According to DFT (PBEsol), the (11$\bar{2}$0) surface plane of rhombohedral MgPbO$_3$ [R3c, #161] (5.4 Å thick) has a mean NN distance of 2.058 Å, an extent of the slab's atomic coordinates along the surface normal of 4.514 Å and a shortest nearest-neighbor distance of 2.025 Å.
According to DFT (PBE), the (010) surface plane of monoclinic In$_4$P$_2$AsSb [Cm, #8] (10.9 Å thick) has a mean NN distance of 2.614 Å, an extent of the slab's atomic coordinates along the surface normal of 9.753 Å and a shortest nearest-neighbor distance of 2.530 Å.
At the DFT (PBEsol) level, the (110) surface plane of tetragonal YInN$_2$ [P4/mmm, #123] (7.2 Å thick) shows a mean NN distance of 2.323 Å, an extent of the slab's atomic coordinates along the surface normal of 4.757 Å and a shortest nearest-neighbor distance of 2.284 Å.
At the r2SCAN meta-GGA level, the (110) surface of zinc-blende AlAs [F-43m] (10.0 Å film) shows a mean NN distance of 2.439 Å, an extent of the slab's atomic coordinates along the surface normal of 8.453 Å and a shortest nearest-neighbor distance of 2.417 Å.
At the DFT (PBE) level, the (11-20) surface of BaMgC2O6 [R-3m] (7.6 Å film) shows a mean NN distance of 1.506 Å, an extent of the slab's atomic coordinates along the surface normal of 6.990 Å and a shortest nearest-neighbor distance of 1.269 Å.
At the DFT (PBE) level, the (111) surface plane of L12 NbZn$_3$ (9.1 Å thick) shows a mean NN distance of 2.624 Å, an extent of the slab's atomic coordinates along the surface normal of 7.202 Å and a shortest nearest-neighbor distance of 2.607 Å.
At the PBE+D3(BJ) level, a two-dimensional crystal of monoclinic MoReS$_4$ [Cm, #8] (2 monolayers) shows a mean NN distance of 2.386 Å, a height difference Δz between the highest and lowest atoms of 9.323 Å and an average interlayer spacing of 6.029 Å.
At the DFT (PBE) level, the (11$\bar{2}$0) surface plane of hexagonal PrHg$_2$ [P6/mmm, #191] (5.1 Å thick) (remark: not the ground state) shows a mean NN distance of 3.270 Å, an extent of the slab's atomic coordinates along the surface normal of 3.128 Å and a shortest nearest-neighbor distance of 3.252 Å.
At the DFT (PBEsol) level, the (010) surface plane of TiO$_2$-II [Pbcn, #60] (11.0 Å thick) shows a mean NN distance of 1.842 Å, an extent of the slab's atomic coordinates along the surface normal of 9.790 Å and a shortest nearest-neighbor distance of 1.797 Å.
At the DFT (PBEsol) level, the (11$\bar{2}$0) surface plane of rhombohedral ordered GaP$_{0.8}$As$_{0.2}$ [R3m, #160] (5.8 Å thick) shows a mean NN distance of 2.347 Å, an extent of the slab's atomic coordinates along the surface normal of 4.528 Å and a shortest nearest-neighbor distance of 2.319 Å.
According to DFT (PBEsol), the (100) surface plane of tetragonal LaCo$_2$B$_2$ [I4/mmm, #139] (5.3 Å thick) has a mean NN distance of 2.111 Å, an extent of the slab's atomic coordinates along the surface normal of 4.052 Å and a shortest nearest-neighbor distance of 1.884 Å.
At the DFT (PBEsol) level, the (11$\bar{2}$0) surface plane of rhombohedral V$_2$CSi [R$\bar{3}$m, #166] (5.7 Å thick) shows a mean NN distance of 2.085 Å, an extent of the slab's atomic coordinates along the surface normal of 4.438 Å and a shortest nearest-neighbor distance of 1.949 Å.